First-principles data

| Compound | Space group | System | Method | Remark | Result |
|---|---|---|---|---|---|
| AlCo3Sc2 | #194 | - | DFT-r2SCAN | doubtful: a missing or small moment may come from starting with too little spin, or none | theoretical density 5.851 g/cc; mean distance to the closest neighbouring atom 2.520 Å; lattice parameter a 5.046 Å; lattice parameter c 7.559 Å; mean Al-site bond distance (CN = 6) 2.428 Å |
| MnAl2Ga | P63/mmc | spins up-down-up-down | DFT (LDA) | doubtful: it includes the strain energy of another functional's geometry | energy difference ΔE with respect to the FM-initialised solution 17.77 meV per Mn atom |
| ReMoS4 | #11 | - | rev-vdW-DF2 | - | DOS within ~0.4 eV of EF 0.302 states/eV per atom |
| NbMoSnC | P-3m1 | - | PET-OMAD-S (machine-learned potential) | - | volume per atom 15 A^3/atom |